At the rev-vdW-DF2 level, BrCl3O (space group P21) shows a formation energy per atom of 0.00 eV atom⁻¹.